Simulation summary

crystal; symmetry; case; functional; remark; result
gas-phase reaction Hf(NiPr2)4 → Hf(NHiPr)(NiPr2)3 + propene; -; -; r²SCAN-D4//PBE0-D3(BJ); not checked against measurements; activation enthalpy at 298 K (one step) 263.1 kJ/mol
CHCHCHCHCH* + O* → CHCHCHCHC* + OH* step on the (110) surface of W; -; -; rev-vdW-DF2; this method missed its lab check; activation barrier from the separately adsorbed reactants 1.20 eV
free-standing HfO2(111) (rhombohedral R3 parent phase, thickness of 5 cation layers); -; 5.1 × 5.1 × 5.1 Å cell setting, extra F⁻ on the positive side and F in place of O on the negative side, 1 each per 44 Å² cell; one-shot HSE06 on r²SCAN+rVV10 orbitals and geometries; "this method missed its lab check; it may have no barrier to the lower form; only metastable; the k-mesh can miss a band edge"; "ionisation energy (from the bulk band edge, polarization's positive face) 8.70 eV; ionisation energy (from the bulk band edge, polarization's negative face) 8.15 eV"
MgO; Fm-3m; Fe on Mg's site, in its lowest form at each charge; HSE06; "the supercell may bias an open shell's anisotropy; not checked against measurements"; "slope of the formation energy with tensile biaxial strain in the (001) plane (charge -1, Fermi level at the valence band top) -71 meV/%; slope of the formation energy with tensile strain under uniaxial stress along [110] (charge -1, Fermi level at the valence band top) -34 meV/%"
free pair of neutral indium and xenon atoms; -; lowest-lying state found, measured from the free-atom dissociation limit; scalar-relativistic PBE0; not checked against measurements; "interaction energy (0.35 Å apart) 9593.5 eV; interaction energy (0.4 Å apart) 6711.2 eV; interaction energy (0.45 Å apart) 4863.0 eV; interaction energy (0.5 Å apart) 3600.6 eV; interaction energy (0.6 Å apart) 2034.1 eV; interaction energy (0.7 Å apart) 1197.6 eV"
cubic InAs; F-43m; Ge substituting for In, charge state +1, free-carrier scattering neglected, defect concentration 1 × 10²⁰ cm⁻³; PBEsol (partly with r²SCAN force constants) + T-matrix and Boltzmann transport; "the same calculation in r2SCAN missed its lab check on dopants that give free carriers; the defect's scattering is probably a little low; the host's gap nearly or wholly closes in this functional"; "reduction of the lattice thermal conductivity at 300 K 21 %; added thermal resistivity at 300 K 13 m K/kW"
nitrogen substituting for oxygen in amorphous indium gallium oxide with In:Ga = 3:1; -; on a threefold-coordinated O site with Ga (1.93, 1.93 Å) and In (2.13 Å) neighbors in the pristine host; HSE06; "a learned potential made the glass; not checked against measurements, and a related check on crystals missed; a single hole may be bound too weakly; one site in one model"; effective correlation energy U -0.56 eV
nitrogen-on-oxygen substitutional defect in amorphous indium-gallium-zinc oxide (In:Ga:Zn molar ratio of 2:2:1); -; EF = E_CBM, chemical potentials from ½N2 and ½O2, O site with bonds of 1.93 Å to Ga, 2.09 and 2.15 Å to In and 2.15 Å to Zn before substitution; HSE06 (relaxed in HSE06); "a learned potential made the glass; not checked against measurements, and a related check on crystals missed; one site in one model"; "formation energy (charge +1) 5.78 eV; formation energy (charge 0) 4.92 eV; formation energy (charge -1) 4.14 eV"
one Bi atom on unsupported monolayer h-BN with a four-atom pore (one B and its three neighbours missing); -; -; RPBE on r²SCAN+rVV10 geometries; not checked against measurements; barrier to pass through the sheet from where it lands 3.46 eV
gas-phase reaction Mo(OtBu)6 → Mo(OH)(OtBu)5 + Me2C=CH2; -; -; PBE0-D3(BJ); not checked against measurements; "reaction enthalpy at 298 K 61.3 kJ/mol; reaction entropy at 298 K and 1 bar 202 J/(mol K)"
InAs:C (F-43m, [C] = 1.1×10²¹ cm⁻³, 6.25% of the As sublattice); -; non-SOC calculation, ordered array of charge-neutral dopants, undoped r2SCAN+rVV10 cell parameters; TASK on r²SCAN geometries; not checked against measurements; "band velocity relative to the undoped band's (corrected for the array's band folding, at the Fermi surface) 0.95; spectral weight kept by the unfolded band (at the Fermi surface) 96 %; share of the band on C (at the Fermi surface) 3.5 %; share of the band on the replaced atom before doping (at the Fermi surface) 4.6 %"
free-standing (100) slab of antipolar orthorhombic (Pbca) ZrO2 with 3 cation layers; -; orientation given in the axes of a 10.1 × 5.3 × 5.1 Å cell, both faces clean; r²SCAN on r²SCAN+rVV10 geometries; "not checked against measurements; it may have no barrier to the lower form; only metastable"; "surface energy (mean of both faces) 2.16 J/m2; energy relative to the bulk monoclinic (P21/c) phase 1242.6 meV per cation; magnitude of the difference between its faces' vacuum levels 0.34 eV"
gas-phase reaction Sn(OiPr)2 → Sn(OH)(OiPr) + propene; -; -; ωB97M-V//PBE0-D3(BJ); not checked against measurements; "reaction enthalpy at 298 K 58.6 kJ/mol; Gibbs energy of reaction at 298 K and 1 bar 6 kJ/mol; Gibbs energy of reaction at 500 K and 1 bar -32 kJ/mol; Gibbs energy of reaction at 700 K and 1 bar -70 kJ/mol"
Si3Ge in the P-4m2 structure with 2.08% substitution of Si by N (7.5×10²⁰ cm⁻³); -; ordered alloy, periodic array of neutral dopants, site beside 4 Si, at the undoped r2SCAN lattice, site symmetry m, no spin-orbit coupling; TASK on r²SCAN geometries; "not checked against measurements; other states lie between the host-like edges"; calculated change in the band gap on doping (between the host-like band edges) 0.071 eV
sapphire (Al2O3); -; Pd substituting for Al, charge +1, atom: O with 3 Al at 1.86 to 1.98 Å and 1 Pd at 1.98 Å, 2.0 Å from the defect; r²SCAN ΔSCF; such values missed their lab check; "core-level O 1s binding-energy shift (relative to the perfect crystal) 0.45 eV; initial-state part of the O 1s shift (relative to the perfect crystal) 1.25 eV; final-state (screening) part of the O 1s shift (relative to the perfect crystal) -0.80 eV"
H_O (one H on an O site) in amorphous In-Ga-Zn oxide with In:Ga:Zn = 3:1:1; -; defect charge +1, H bridging Ga and In at 1.59 and 2.32 Å respectively, H to nearest O 2.34 Å; r²SCAN; "a learned potential made the glass; this method's wavenumbers just missed their lab check"; "highest harmonic wavenumber of H 1808 cm-1; Bader charge of H -0.44 e"